Simulation summary

formula & system & method & result \\
\hline
protonolysis reaction IrCl(CO)3 + (CH3)2NNH2 → Ir(CH3N(CH3)NH)(CO)3 + HCl in the gas phase & - & ωB97X-D3(BJ) & internuclear separation of the reacting Ir–Cl bond in the first reactant 2.33 Å; Mayer's bond order for the reacting iridium-chlorine bond in the first-listed reactant 0.75; Hirshfeld stockholder charge of the first reactant's iridium atom 0.00 e; internuclear distance of the reacting H–N bond in the second reactant 1.01 Å; Mayer bond order of the reacting H-N bond in the second reactant 0.99 \\
the transition state of the gas-phase ligand exchange IrCl(CO)3 + SiH2Cl2 → IrH(CO)3 + SiHCl3 & singlet path, step 2 of 2 & ωB97X-D3(BJ) & r_Ir–Cl (bond cleaved in the reaction) 2.46 Å; Mayer bond order (MBO) of the Ir–Cl bond cleaved during the reaction 0.38; r_Si–H (bond cleaved in the reaction) 2.80 Å; Mayer bond order (MBO) of the Si–H bond cleaved during the reaction 0.04; d(Ir–H) for the bond formed by the reaction 1.62 Å; MBO of the Ir–H bond that forms in the reaction 0.78 \\